DD-RSH-CAM run on 4H-SiC in P63mc, interstitial Au finished: closest gold–carbon distance, charge state +1 = 1.96 angstrom, closest gold–carbon distance, charge state -1 = 2.06 angstrom
rev-vdW-DF2 run on surface reaction CH3C_ads → CH2C_ads + H_ads on CoSi(100), Co/Si termination (remark: not checked against measurements) finished: reaction energy for separately adsorbed reactants and products = 0.36 eV
r²SCAN on HSE06 geometries run on monoclinic hafnium dioxide in P2_1/c, nitrogen interstitial, defect charge 0, electron spin 1/2, point symmetry ~C1 finished: integrated spin density summed over all Hf sites = -0.01 electrons, integrated spin density summed over all N sites = 0.70 electrons, integrated spin density summed over all O sites = 0.31 electrons
r2SCAN meta-GGA run on interstitial Co in amorphous HfSiO4, total cell charge +3, mean over cells of the lowest-energy site (remark: a learned potential made the glass) finished: q_Bader(Co) = 1.65 e, M_tot = 4 Bohr magnetons